DFT results

According to r²SCAN+DMFT at 600 K with a fixed double counting, full-Heusler Co2MnAl (double counting: fixed, bands: r2scan, kelvin: 600, wavelength: 5000) has a paramagnetic gap from the DMFT optics calculation of 0.0 eV, a R(5000 nm) from DMFT of 79 %, a DMFT-calculated linear absorption coefficient for 5000 nm light of 20.7 per μm, a ratio of DMFT to DFT optical spectral weight up to 0.5 eV of 41 %, a flat-surface solar absorptivity calculated by DMFT of 39 % and a daylight transmittance of a 10 nm film of the metal from dynamical mean-field theory of 18 %.
According to r²SCAN+DMFT at 600 K with no U on the anions, orthorhombic IrVO5 [Pnma] (double counting: following, kelvin: 600, wavelength: 365) has a paramagnetic gap from the DMFT optics calculation of 0.0 eV, a R(365 nm) from DMFT of 18 %, a DMFT-calculated linear absorption coefficient for 365 nm light of 30.3 per μm, a ratio of DMFT to DFT optical spectral weight up to 0.5 eV of 96 %, an α_sol (flat metal surface, DMFT) of 70 % and a daylight transmittance of a 10 nm film of the metal from dynamical mean-field theory of 64 %.
According to r²SCAN+DMFT at 600 K with a fixed double counting, hexagonal dicobalt germanide [P6_3/mmc] (double counting: fixed, kelvin: 600, wavelength: 633) has a paramagnetic gap from the DMFT optics calculation of 0.0 eV, a R(633 nm) from DMFT of 51 %, a DMFT-calculated linear absorption coefficient for 633 nm light of 57.7 per μm, a ratio of DMFT to DFT optical spectral weight up to 0.5 eV of 96 %, an α_sol (flat metal surface, DMFT) of 44 % and a daylight transmittance of a 10 nm film of the metal from dynamical mean-field theory of 31 %. In experiments on Co2Ge (hexagonal, P63/mmc), the band gap is 0 eV (metallic, no gap).